Computed values

With RPBE ΔSCF on r2SCAN+rVV10 geometries, we obtain for a C atom (in C2H6N; bonded to 3 H and N; one of 2 alike) of the adsorbed product of the step Ti(NMe2)4 → Ti(NMe2)3* + NMe2* on Mo(110) surface with a 1/2 ML (2×1) oxygen overlayer in threefold sites (areal coverage of 0.89 per square nanometer) (remark: not checked against measurements; the product may have lower forms) a core-level C 1s binding-energy shift (relative to C bonded to 3 H and N in gaseous Ti(NMe2)4, a mean over 8 such atoms, after adding the adsorbate-free surface's work function) of -0.61 eV.

With PBEsol on rescaled r2SCAN geometries, we obtain for an unsupported nanowire of diameter 0.84 nm with its axis along [110], made of Ta2Si (I4/mcm, No. 140) (30 atoms per unit cell, composition Ta20Si10) (remark: partly reconstructed from the ideal cut) a highest atom-resolved magnetic moment of 0.07 μ_B, a minimum local magnetic moment (negative if antiparallel to the largest) of -0.01 μ_B and a net magnetic moment per 30-atom cell (sum of atomic moments) of 0.28 μ_B.

Calculations on Fe on La's site in hexagonal La2O3 (P-3m1) (charge 0, spin 5/2, about C3v symmetry, nucleus: La with 7 O at 2.37 to 2.77 Å, 3.93 Å from the atom with the most spin, mean of 6 alike) with DD-PBE0 on HSE06 geometries (remark: hardly checked against measurements for such a metal; the isotropic part lacks core polarization) yield an isotropic HFCC for lanthanum-139 of 2.90 MHz and a lanthanum-139 axial hyperfine parameter b (with A∥ = a + 2b) of 0.51 MHz.

With LAK on r2SCAN geometries, we obtain for an O atom (bonded to 2 Ga and 2 Zn; 2.78 Å from the defect) at interstitial H (charge -1; as H on metal; nearest metals Ga at 1.5 Å, Ga at 2.5 Å, Ga at 2.8 Å, Ga at 3.0 Å and Ga at 3.1 Å) in a-GaZnO (Ga:Zn = 2:1) (remark: such values missed their lab check; a learned potential made the glass; usually not the lowest form at this charge) an oxygen-17 quadrupolar coupling C_Q of -4.01 MHz.

With r²SCAN, we obtain for an excess sulfur atom in a-WSi2 (in one cell, at the most stable site, with nearby atoms W 2.34, W 2.40, W 2.40, Si 2.41 Å away) (remark: a most stable site has a host atom moved to another place, and a lower one may have been missed; a learned potential made the glass) a net Bader charge of the sulfur atom of -0.99 e, an approximate partial volume of S of 19.1 Å³ and a largest shift in a host atom's position (one tungsten atom) of 2.21 Å.

Calculations on the reaction O-WCl4* + BH3 → O-WHCl3* + BH2Cl (ligand swap with a co-reactant; following O-H* + WCl5 → O-WCl4* + HCl; the grafted W is bonded to one O and one OH of the surface) on silanol-terminated SiO2(101) in the α-cristobalite structure, αOH = 4.9 OH/nm² (single silanols only) (1.63 nm² supercell) with rev-vdW-DF2//r2SCAN+rVV10 (remark: not checked against measurements; a lower path may exist) yield a transition-state energy relative to the adsorbed state of 0.81 eV, an apparent barrier referenced to separated reactants of -0.13 eV, a reverse barrier (from the adsorbed state) of 0.62 eV and an overall reaction barrier, maximum energy rise from any state to a subsequent state, including product desorption of 1.04 eV.

With HSE06 on r2SCAN+rVV10 geometries, we obtain for Al-substituted m-phase HfO2 (P21/c) with an Al cation fraction of 12.5% and a compensating O-vacancy fraction of 3.12% (εxx = εyy = +2% referred to the polar phase's (111) plane, this phase's own lowest-energy orientation, one SQS realization, Hf28Al4O62) (remark: not checked against measurements; the monoclinic phase is strongly distorted) a theoretical energy gap (counting any defect levels) of 5.50 eV.

With rev-vdW-DF2, we obtain for an ordered monolayer of the carboxylic acid C7H5F9O2 (R-COOH → RCOO* + ½ H2, R = 1H,1H,2H,2H-perfluorohexyl) on clean aluminum (111) surface (areal density 2.9 nm⁻², 1-molecule supercell) (remark: this kind of calculation missed its lab check; such tilts were far too large) a tilt angle of the tails relative to the surface normal of 56 °.

Calculations on Mn_B in BN (F-43m, No. 216) (spin magnetic moments of 3 and 4 μB in charge states +1 and 0, respectively, metastable in charge state +1) with HSE06 (remark: such energies were too low in their lab check) yield a vertical emission energy for radiative electron capture at charge state +1 of 3.63 eV, a Franck-Condon photoionization energy for electron release from charge 0 of 4.77 eV, a photon energy of vertical emission on hole capture at charge 0, if radiative of 1.02 eV and a vertical photoionization energy for hole emission from charge state +1 of 2.16 eV.

Calculations on ZnO (P63mc, No. 186) (B4 structure, tensile axis ∥ [2-1-13], uniaxial stress state) with r²SCAN yield a volumetric strain at a tensile strain of 1% of 0.3 %, a volumetric strain at a tensile strain of 2.5% of 0.6 %, a volumetric strain at a tensile strain of 5% of 1.1 %, a volumetric strain at a tensile strain of 7.5% of 1.5 %, a volumetric strain at a tensile strain of 10% of 1.8 % and a volumetric strain at a tensile strain of 12.5% of 1.9 %.

Calculations on an O atom (bonded to 2 In and 2 Zn at 2.02 to 2.31 Å) in a-InZnO (In:Zn = 1:3) (sample 6, generated by quenching, no defect introduced) with r²SCAN (remark: such values missed their lab check; a learned potential made the glass) yield an oxygen-17 quadrupolar coupling C_Q of 3.79 MHz and an asymmetry parameter of the nuclear quadrupole interaction of 0.77.

With r²SCAN, we obtain for scandium at the coincidence-lattice interface of molybdenum (110) with the aluminum-terminated (0001) face of α-phase Al2O3 (substituting at the most open Mo lattice site, areal density one solute per 0.77 nm², 11:4 cell matching, rotation angle 7.1°, Al2O3 in-plane strains of 2.4% and -3.9%) (remark: not checked against measurements; an idealized interface, with no sites tried inside the Al2O3; the cell's two interfaces act on each other across the thin layer) a segregation energy relative to a substitutional site in bulk Mo (negative = favorable segregation) of -0.18 eV.